DFT results

At the DFT (PBEsol) level, As2SnTeSe4 in P1, no. 1 shows a formation energy per atom of -0.07 eV per atom.
At the DFT (r2SCAN) level, In2La2ZnMg in Immm, no. 71 shows a Debye characteristic temperature from elastic data of 235.8 K.